DFT results

cubic MnRb$_{2}$I$_{6}$ (space group Fm-3m, #225), (111) face, t$_{film}$ = 6.4 Å; r²SCAN; largest spin moment on one atom: 3.651 μB
huntite-type TmAl3B4O12; TASK; largest spin moment on one atom: 1.906 μB
monoclinic TiRbSe$_{2}$ (space group C2/c, #15), (001) face, t$_{film}$ = 11.0 Å; GAM; largest spin moment on one atom: 0.981 μB
β-Sr2SiO4 (space group P21/c), Re substituting for Sr (17-fold site), 1 in 16; HSE06 (remark: doubtful: two programs disagree under PBEsol); largest spin moment on one atom: 1.804 μB
monoclinic VSrO$_{3}$ (space group P2$_{1}$/m, #11); LDA; largest spin moment on one atom: 0.945 μB
tetragonal AlAu$_{2}$Ti (space group P4/mmm, #123), (110) face, t$_{film}$ = 6.5 Å; PBEsol; largest spin moment on one atom: 0.251 μB
monoclinic RuCuBr$_{6}$ (space group C2/m, #12), 2D sheet, 1L; HSE06+D3(BJ); largest spin moment on one atom: 1.428 μB
Ba2UCu2Se5 (space group C2/m); PBEsol+SOC (remark: doubtful: the moment doesn't fit the electron count, so bands are partly filled on this k-mesh); largest spin moment on one atom: 1.678 μB; largest orbital moment on one atom, in size: 2.339 μB
monoclinic Nb$_{2}$Fe$_{2}$O$_{7}$ (space group C2/m, #12), (110) face, t$_{film}$ = 10.0 Å; r²SCAN; largest spin moment on one atom: 3.526 μB
rhombohedral MgZn$_{14}$Si$_{13}$O$_{42}$ (space group R3, #146); PBEsol; largest spin moment on one atom: 0.117 μB
orthorhombic FeCa$_{3}$N$_{3}$ (space group Cmcm, #63), (001) face, t$_{film}$ = 12.4 Å; MS1; largest spin moment on one atom: 2.205 μB
tetragonal calcium tungstate (space group I4$_{1}$/amd, #141), nitrogen dopant on an oxygen site, 1 of 24 replaced; r²SCAN (remark: doubtful: differences from other cells or methods may come from unequal k-meshes, smearings or other settings); largest spin moment on one atom: 0.618 μB
tetragonal ZnGdAsO (space group P4/nmm, #129); PBEsol; largest spin moment on one atom: 6.833 μB
rhombohedral CoFeLa$_{2}$O$_{6}$ (space group R-3, #148); PBEsol+U; largest spin moment on one atom: 4.444 μB
cubic GaCoSc$_{2}$ (space group Fm-3m, #225); SOGGA (remark: not the ground state; doubtful); largest spin moment on one atom: 0.312 μB
triclinic BiCoAsO$_{5}$ (space group P-1, #2); r²SCAN; largest spin moment on one atom: 2.629 μB